Simulation summary

cobalt vanadium selenide (CoVSe₄) (space group No. 8) | r²SCAN+rVV10 | perceptual lightness L* 72 | CIE a* -1 | CIE 1976 b* coordinate 4 | C* 4